Compound, Symmetry, System, Theory, net magnetization [μB per atom]
Sr3MnO, Pm-3m, -, DFT-r2SCAN, 1.0
CrBi3Se6S2, C2/m, on the lattice of CrSb3Se6S2, DFT-HSE06, 0.2
orthorhombic In₃AlRh₂Cu₂Fe₄Hf₄, "Fmm2, no. 42", -1% biaxial strain in the (001) plane, DFT-HSE06, 0.3
Cr3Co7, C2/m, on the lattice of Cr3Ir7, DFT-HSE06, 2.5
trigonal MnLaSbO₆, "P312, no. 149", -, DFT-r2SCAN, 0.3
hexagonal WCrB₄, "P6/mmm, no. 191", -, MS-PBEl, 0.4
CuMnGaS3, P1, spins up-down-up-down, DFT-PBEsol, 0.0
cubic CoV, "Pm3̄m, no. 221", -, DFT-r2SCAN, 1.0